According to PBEsol+SOC, VAs4 in C2/c, no. 15 has a density of states within about 0.2 eV of the Fermi level of 0.487 states/eV per atom.
According to DFT-r2SCAN, Hf2Cu3Ga in R-3m, no. 166 has a density of states within about 0.2 eV of the Fermi level of 0.704 states/eV per atom, a spin polarisation near the Fermi level of 30.74 % and a largest spin moment on one atom of 0.668 μB.
According to TPSS, Hf4IrAu in P4/mmm, no. 123 (+1% uniaxial strain along [001]) has a density of states within about 0.2 eV of the Fermi level of 0.505 states/eV per atom.
At the HSE12s level, Nb2Fe in P-3m1, no. 164 (remark: doubtful: a missing or small moment may come from starting with too little spin, or none) shows a density of states within about 0.2 eV of the Fermi level of 0.391 states/eV per atom.